r²SCAN-D4/SMD//B3LYP-D4 predicts that the aqueous cleavage of the Ge-Ge bond of GeH(OH)2-GeH3 (a cluster model of germanium) by NH2O⁻ (3 further explicit waters, etchant at 1 mol/L, associative path) (remark: this method missed its lab check; ωB97M-V's barriers for Ge and SiGe are far above those from measured etch rates) has an effective activation Gibbs energy at 25 °C (maximum rise above the lowest preceding minimum, reactants included) of 69.8 kJ/mol and a log10 k (Eyring, per bond, k in s⁻¹, 25 °C, 1 M etchant) of 0.6.